Calculated properties

Crystal	Space group	Case	Theory	Remark	Hole effective mass mh* harmonically averaged over directions [m_0]
yttrium(III) chloride (YCl₃)	P6₃/m	at 2 gigapascals	vdW-DF-C09	doubtful	2.109
AlInO₃	R32	-	DFT (PBEsol)	doubtful	1.691
TiPtS₄	P2/m	-	LAK	-	0.600
ScGa2AlO6	Cm	+0.75% biaxial strain in the (100) plane	DFT (PBE)	doubtful	2.480
InGaS₂	-	freestanding sheet, keeping the InGaSe₂ lattice	DFT-LDA	doubtful	2.050
W₃MoS₈	Imm2	+2% uniaxial strain parallel to [100]	GFN1-xTB (tight binding)	doubtful	1.000
InAl₄Sb₅	R3m	-	DFT (PBEsol)	-	0.159
In₂TeSe	Cm	biaxial ε∥ = -2.4%, (001) plane	PBE+D3(BJ)	doubtful	0.186